DFT results

crystal; space group; method; surface energy weighted by Wulff facet area fractions [J m-2]; relative area of the most exposed facet family in the Wulff construction [%]; equilibrium crystal shape (ECS) flatness; elongation of the Wulff shape; sphericity Ψ of the equilibrium particle shape; formation energy at a particle size of 5 nm [eV per atom]
MnGaO₃; C2/m, no. 12; r2SCAN; 0.55; 64; 3.11; 1.24; 0.68; -1.978